Calculated properties

crystal; space group; functional; remark; computed energy by which the lowest direct gap exceeds the band gap with the DD-RSH-CAM functional [eV]
cadmium germanium nitride; No. 26; DD-RSH-CAM with spin-orbit coupling; -; 0.00
Ca2Sn2As3P; C2; DD-RSH-CAM with spin-orbit coupling; -; 0.00
Ag2TeS3; No. 9; DD-RSH-CAM with spin-orbit coupling; -; 0.00
lithium aluminum telluride; No. 122; DD-RSH-CAM with spin-orbit coupling; -; 0.00
chalcopyrite silver indium selenide; No. 122; DD-RSH-CAM with spin-orbit coupling; -; 0.00
Al3O3N; No. 166; DD-RSH-CAM; -; 0.00
Na3GeTe3; No. 14; DD-RSH-CAM with spin-orbit coupling; -; 0.00
Ba3In2O6 (barium indium oxide); No. 139; DD-RSH-CAM with spin-orbit coupling; -; 0.82
Pb2TmSbO6; No. 15; DD-RSH-CAM; 4f levels left out; 0.00
Mg2CdZnO4 (magnesium cadmium zinc oxide); No. 31; DD-RSH-CAM with spin-orbit coupling; -; 0.00
Ge2N3H; Cmc21; DD-RSH-CAM with spin-orbit coupling; -; 0.22
M'-lutetium tantalate; -; DD-RSH-CAM with spin-orbit coupling; -; 0.32